1. one rhenium atom on an unsupported, defect-free monolayer of 1T-SnS2: HSE06+rVV10 on r²SCAN+rVV10 geometries (remark: the same calculation in r2SCAN+rVV10 missed its lab check; may not be converged; a second code binds it more weakly) depth of the deepest binding site below the free-atom energy (positive if bound) 7.01 eV, energy at the top of the pass-through barrier, relative to the atom far from the sheet -2.95 eV
2. one excess Cu atom in hydrogenated a-SiCN at 21 at.% H, average of the lowest-energy sites of the cells: DD-PBE0 on r²SCAN geometries (remark: not checked against measurements; the glass is a bond-switching model; the guest binds to a flaw of the glass in some cells; charge or spin leaves the guest in some cells) trap level Et − Ev (0/-) 2.46 eV
3. amorphous In-Zn oxide (In:Zn = 1:5), O atom (bonded to 4 Zn; 2.38 Å from the defect) at interstitial H (charge -1; as H on metal; nearest metals Zn at 1.6 Å, Zn at 1.7 Å, Zn at 2.7 Å, Zn at 2.7 Å and Zn at 2.8 Å): HSE06 on r²SCAN geometries (remark: such values missed their lab check; a learned potential made the glass; usually not the lowest form at this charge) C_Q (e²qQ/h) of ¹⁷O -1.74 MHz
4. amorphous oxide with a metal composition of In:Ga:Zn = 2:3:1, O atom (bonded to 1 In and 2 Ga; 2.60 Å from the defect) at an O vacancy (charge 0; the missing O was bonded to 1 In and 2 Ga; nearest metals Ga at 1.4 Å, Ga at 1.7 Å, In at 2.3 Å, Ga at 3.5 Å and Zn at 3.6 Å): DFT-r2SCAN (remark: such values missed their lab check; a learned potential made the glass) C_Q (e²qQ/h) of ¹⁷O 5.67 MHz, ηQ 0.52
5. Y2Ni2In (Cmmm), r2SCAN-relaxed structure, c < a < b: HSE06 + Boltzmann transport with a constant mean free path (remark: the same calculation in r2SCAN missed its lab check; a component's sign depends on the scattering that is assumed; so anisotropic that a polycrystal's value can lie far from the mean) initial slope dρ_H/dB of the ordinary Hall resistivity for B ∥ a at 295 K (negative if electron-like) -3.59 ×10⁻¹⁰ m³/C, ordinary Hall coefficient for B ∥ b and ωcτ ≪ 1 at 295 K (RH < 0 for electrons) -0.558 ×10⁻¹⁰ m³/C, RH (ordinary, B → 0, B ∥ c, T = 295 K, negative if electron-like) -0.380 ×10⁻¹⁰ m³/C, direction-averaged ordinary low-field Hall coefficient RH at 295 K (negative for electrons) -1.51 ×10⁻¹⁰ m³/C
6. a-InGaZnO4 obtained at a quenching rate of 270 K ps⁻¹, O atom (bonded to 1 In and 3 Zn; 3.80 Å from the defect) at interstitial H (charge -1; as a hydroxyl; nearest metals Ga at 2.4 Å, In at 2.5 Å, Zn at 2.6 Å, In at 2.7 Å and Zn at 2.7 Å): LAK on r²SCAN geometries (remark: such values missed their lab check; a learned potential made the glass; it may ionize in a larger cell; metals trap two of the electrons, and in HSE06 such forms are almost never as stable as charge +1; includes a lasting rearrangement of the glass) C_Q (e²qQ/h) of ¹⁷O 2.19 MHz
7. clean RuAl(110) slab, Si atom (in ClSi; bonded to Cl, and to 2 Ru of the surface) of reacted SiH2Cl2 (split into ClSi (on Ru), 2 × H (on Ru) and Cl (on Al and Ru)), surface coverage 1.00 nm⁻²: RPBE ΔSCF on r²SCAN+rVV10 geometries (remark: its lab check passed, but had no case like this; other products may be lower) Si 2p3/2 core-electron binding energy (CEBE) from EF on a scale anchored to one measured line 99.79 eV
8. Ru2Al3 (I4/mmm), off-center N on Al's site, the 2a Al site: RPBE (remark: not checked against measurements; it's magnetic in only some functionals) ΔEf relative to the most stable N site (Ru-rich limit set by E_f = 0 for a native defect) 2.15 eV, ΔEf relative to the most stable N site (Al-rich limit set by E_f = 0 for a native defect) 3.72 eV, formation energy relative to the most stable N site, at the midpoint of the chemical potential range 2.84 eV
9. Al2O3/SiO2 bilayer on (001) silicon, mean line of the regular O atoms inside the amorphous Al2O3 in a stack: HSE06 ΔSCF (remark: one small model of the interface; includes this model's interface dipole) O 1s XPS chemical shift referenced to the mean line in the interior of the amorphous SiO2 above the channel -0.63 eV
10. threefold-coordinated Si atom bonded to two Si and one O, close to the SiO2/Si(001) interface, 1.2 Å into the Si from interface 1, total charge 0, reaction: Si• + HCl → Si-Cl + H: DFT-HSE06 (remark: one path at one site in one model; the released atom ends up bonded, not free; an end point may not be fully relaxed; the path dips below its start; the path dips below its end; not checked against measurements) reaction energy ΔEr (EFS − EIS) -0.86 eV
11. AlH3/Cu(111) adsorption system: detailed balance with unit sticking on RPBE//rev-vdW-DF2 (remark: the same calculation in rev-vdW-DF2 missed its lab check on binding energies; some starts fell apart, so it may be short-lived) base-10 logarithm of the desorption rate constant in s⁻¹ at 200 °C 4.1, base-10 logarithm of the desorption rate constant in s⁻¹ at 300 °C 6.1, base-10 logarithm of the desorption rate constant in s⁻¹ at 400 °C 7.6
12. Ni2HfSb (P63/mmc), r2SCAN structure: r²SCAN + Boltzmann transport with a constant mean free path (remark: this method missed its lab check; so anisotropic that a polycrystal's value can lie far from the mean) initial slope dρ_H/dB of the ordinary Hall resistivity for B ∥ a at 295 K (negative if electron-like) 2.16 ×10⁻¹⁰ m³/C, RH (ordinary, B → 0, B ∥ c, T = 295 K, negative if electron-like) 5.06 ×10⁻¹⁰ m³/C, direction-averaged ordinary low-field Hall coefficient RH at 295 K (negative for electrons) 3.13 ×10⁻¹⁰ m³/C
13. bulk antipolar orthorhombic (Pbca) HfO2: PBEsol on r²SCAN+rVV10 geometries (remark: not checked against measurements) energy measured from that of the bulk P21/c monoclinic structure 42.3 meV per cation
14. Si in place of Hf at the 180° domain wall on (100) in polar orthorhombic (Pca21) HfO2, with the tetragonal pattern kept and the polar layers in register, charge 0, defect at (0.5, 0, 0.5) of the non-polar parent's cell, one defect per 51 Å² of wall: PBEsol on r²SCAN+rVV10 geometries (remark: not checked against measurements; the wall slides freely from some places; the fixed cell favours places midway through a step) E_bind (defect–wall, positive when attractive) 1.069 eV
15. gaseous LaMe2(OH), name: hydroxodimethyllanthanum: binary-encounter-Bethe (BEB) theory on Hartree-Fock orbitals with an ωB97M-V threshold (remark: not checked against measurements; Hartree-Fock's electronic state may differ from DFT's) total electron impact ionisation cross-section at 70 eV 14.4 Å², total electron impact ionisation cross-section at 100 eV 13.8 Å², total electron impact ionisation cross-section at 200 eV 10.8 Å², total electron impact ionisation cross-section at 500 eV 6.30 Å², total electron impact ionisation cross-section at 1000 eV 3.80 Å²
16. hexagonal lanthanum oxide (P-3m1), Bi_La center: DD-RSH-CAM (remark: this charge state isn't settled) distance between Bi and its nearest neighbor O in the -4 charge state 2.40 Å, off-centre displacement of the Bi atom at charge -4 0.80 Å